Calculated properties

| crystal | symmetry | functional | remark | net moment [μB/atom] |
|---|---|---|---|---|
| GaSiSb | Pm | r2SCAN+rVV10 | - | 0.00 |
| SrSnC | P2_1/m | r²SCAN | - | 0.00 |
| BiCu(CO3)2 | P2_1 | r2SCAN+rVV10 | - | 0.00 |
| A15 Nb3Cr | - | r²SCAN | - | 0.47 |
| Ti7Mn8ZnH2 | Cmmm | r²SCAN | - | 0.75 |
| zinc-blende BeS | - | r2SCAN+rVV10 | - | 0.00 |
| Ba2GaO3 | P6_3mc | r²SCAN | - | 0.00 |
| KSbTeSe | P2_1/c | vdW-DF-cx | - | 0.00 |
| PO2F | P2_12_12_1 | r2SCAN+rVV10 | - | 0.00 |
| Fe2ZnGa | P4/mmm | r²SCAN | - | 0.00 |
| InAlSe3 | P6_1 | r2SCAN+rVV10 | - | 0.00 |
| KCd2MnO4(OH)4 | P-1 | r²SCAN | - | 0.00 |
| Sr4SiSe2 | P21/m | r²SCAN | - | 0.00 |
| CaSi2Sb | P4/nmm | r²SCAN | - | 0.00 |
| MgSiO2(CO3) | C2 | r2SCAN+rVV10 | - | 0.00 |
| Sc2IrO5 | Cm | HSE | - | 0.00 |
| Cu2Cr3S5 | P6/mmm | r²SCAN | - | 0.00 |
| Ba2Ag2WTe5 | P-1 | r²SCAN | - | 0.00 |
| PdPtZn2 | P4/mmm | r²SCAN | - | 0.00 |
| Ba3Mo2O8 | C2 | r2SCAN+U | - | 0.00 |
| HgSeS3 | P3_1 | r²SCAN | - | 0.00 |
| Sc5MgSi | P2/m | r²SCAN | - | 0.00 |
| Cu2MoO5 | P-1 | r2SCAN+U | the magnetic order is undecided | 0.25 |
| RuTaO5 | Cc | r2SCAN+rVV10 | - | 0.00 |